Ti2C (No. 227), (1 0 0) facet
functional: r²SCAN
remark: on (100), next to Ti
DFT-r2SCAN reaction barrier for NH3 dissociation from the adsorbed molecular precursor: 0.65 eV
r2SCAN dissociative adsorption energy of NH3 (adjacent fragments): -2.67 eV
transition-state energy ETS for dissociative adsorption of NH3 (r²SCAN): -0.24 eV

ScTi2N3 (No. 164), (01-14) facet
functional: r²SCAN
remark: on (01−14), next to N and Sc
DFT-r2SCAN reaction barrier for H2 dissociation from the adsorbed molecular precursor: 0.60 eV
Ea(H2(g) dissociative adsorption, r2SCAN): 0.501 eV
r2SCAN dissociative adsorption energy of H2 (adjacent fragments): 0.34 eV
transition-state energy ETS for dissociative adsorption of H2 (r²SCAN): 0.50 eV